Simulation summary

crystal & case & theory & remark & result \\
\hline
α-cristobalite SiO$_2$(101) slab with 4.9 single Si–OH groups per square nanometer of surface & reaction O-H* + InMe2(dmp) → O-InMe(dmp)* + CH4 (first ligand exchange; dmp = 3-dimethylaminopropyl), periodic cell with a 1.63 nm² cross section & r²SCAN+rVV10 & this method missed its lab check on barriers & activation barrier (from the adsorbed state) 0.65 eV; transition-state energy (relative to the separated reactants) -0.19 eV; reverse barrier (from the adsorbed products) 1.28 eV \\
otherwise unpassivated Ge(001)-(2×1) & reaction F* + H* → HF(g) (recombinative desorption) at facing atoms of two dimer rows (Ge-F and Ge-H), 2.56 nm² slab cell & RPBE//r²SCAN+rVV10 & r2SCAN+rVV10 missed its lab check on barriers & activation barrier 1.52 eV; reverse barrier (from the adsorbed products) 0.88 eV \\
(0001) face of beta-Si$_3$N$_4$ bearing 6.0 chlorine atoms and 6.0 NH groups per square nanometer & etch step (*N)2SiCl2 + HCl(g) → (*N)SiCl3 + *NH (HCl breaking the Si-N back bond; once the site has reacted with 1 HCl; the site also has a dative bond to *NH2), periodic slab with a lateral area of 1.50 nm² & RPBE//r²SCAN+rVV10 & r2SCAN+rVV10 missed its lab check on barriers; a barrierless path may exist; a higher saddle may lie on the way; includes the relief of any strain from the step before; other bonds change too; the saddle covers only a later part of the step & activation barrier (from the start of the path) 5.43 eV; transition-state energy (relative to the separated reactants) 3.00 eV \\